| Compound | System | Theory | Remark | Total kinetic energy of the slab atoms after 60 fs [eV] | Total kinetic energy of the slab atoms after 100.9 fs [eV] | Total kinetic energy of the slab atoms after 230.2 fs [eV] | Total kinetic energy of the slab atoms after 334.4 fs [eV] | Total kinetic energy of the slab atoms after 391.3 fs [eV] | Total kinetic energy of the slab atoms after 478.9 fs [eV] |
|---|---|---|---|---|---|---|---|---|---|
| clean Cu(111) | one impact of a neutral 25 eV Xe atom, normal incidence, impact parameters 0.71 and 1.90 Å to two top-layer Cu atoms, slab at 0 K, depth measured from the topmost host atom, positive inward | r²SCAN molecular dynamics | one trajectory, not a mean | 11.06 | 9.99 | 6.33 | 7.06 | 5.76 | 4.22 |